Computed values

compound; symmetry; method; result
tetragonal Zr2Ag; No. 139; r2SCAN meta-GGA; "photon-energy span of the hyperbolic band 0.00 eV; C* 4; CIELAB lightness 80; a* value 1; CIELAB b* -4; plasma energy (minimum over polarisation directions) 3.74 eV"
hexagonal Rh6CdAs4; No. 187; r2SCAN meta-GGA; "photon-energy span of the hyperbolic band 0.00 eV; C* 4; CIELAB lightness 74; a* value 2; CIELAB b* -3; plasma energy (minimum over polarisation directions) 2.32 eV"
Nb5GaSn2; I4/mcm; r2SCAN meta-GGA; "photon-energy span of the hyperbolic band 0.00 eV; C* 3; CIELAB lightness 78; a* value 0.00; CIELAB b* 3; plasma energy (minimum over polarisation directions) 2.45 eV"
rhombohedral PdTe4Se3; No. 166; r2SCAN+rVV10; "photon-energy span of the hyperbolic band 0.00 eV; C* 1; CIELAB lightness 94; a* value -1; CIELAB b* 1; plasma energy (minimum over polarisation directions) 6.40 eV"
tetragonal Y2Mg2Zn; No. 139; r2SCAN meta-GGA; "photon-energy span of the hyperbolic band 0.00 eV; CIELAB lightness 85; plasma energy (minimum over polarisation directions) 3.10 eV"
trigonal Lu2B; No. 164; r2SCAN meta-GGA; "photon-energy span of the hyperbolic band 0.00 eV; C* 8; CIELAB lightness 75; a* value 4; CIELAB b* 7; plasma energy (minimum over polarisation directions) 1.58 eV"
tetragonal BaIn6Sb2; No. 123; r2SCAN meta-GGA; "photon-energy span of the hyperbolic band 0.00 eV; C* 3; CIELAB lightness 88; a* value 2; CIELAB b* 2; plasma energy (minimum over polarisation directions) 4.86 eV"
NiAs-type RhTe; -; r2SCAN meta-GGA; "photon-energy span of the hyperbolic band 0.00 eV; C* 14; CIELAB lightness 82; a* value -3; CIELAB b* 14; plasma energy (minimum over polarisation directions) 5.19 eV"
orthorhombic SrAuCd; No. 62; r2SCAN meta-GGA; "photon-energy span of the hyperbolic band 0.00 eV; C* 2; CIELAB lightness 81; a* value 1; CIELAB b* 2; plasma energy (minimum over polarisation directions) 3.68 eV"
cubic AuCdSb; No. 216; r2SCAN meta-GGA; "photon-energy span of the hyperbolic band 0.00 eV; C* 11; CIELAB lightness 78; a* value -2; CIELAB b* -11; plasma energy (minimum over polarisation directions) 4.72 eV"
orthorhombic YNiIn2; No. 63; r2SCAN meta-GGA; "photon-energy span of the hyperbolic band 0.00 eV; C* 6; CIELAB lightness 77; a* value 0.00; CIELAB b* 6; plasma energy (minimum over polarisation directions) 3.20 eV"
tetragonal KNaBi2; No. 123; r2SCAN+rVV10; "photon-energy span of the hyperbolic band 2.38 eV; C* 3; CIELAB lightness 88; a* value -2; CIELAB b* 3; plasma energy (minimum over polarisation directions) 2.34 eV"
cubic OsIrP; No. 216; r2SCAN meta-GGA; "photon-energy span of the hyperbolic band 0.00 eV; C* 30; CIELAB lightness 82; a* value 14; CIELAB b* 27; plasma energy (minimum over polarisation directions) 8.62 eV"
tetragonal Ca2Mg2Hg; No. 139; r2SCAN meta-GGA; "photon-energy span of the hyperbolic band 0.00 eV; C* 9; CIELAB lightness 92; a* value -2; CIELAB b* 9; plasma energy (minimum over polarisation directions) 4.05 eV"
cubic ZrReRuAl; No. 216; r2SCAN+rVV10; "photon-energy span of the hyperbolic band 0.00 eV; C* 9; CIELAB lightness 72; a* value -3; CIELAB b* -9; plasma energy (minimum over polarisation directions) 5.28 eV"
hexagonal PbNbS2; No. 194; r2SCAN meta-GGA; "photon-energy span of the hyperbolic band 0.16 eV; C* 6; CIELAB lightness 68; a* value -5; CIELAB b* -2; plasma energy (minimum over polarisation directions) 2.05 eV"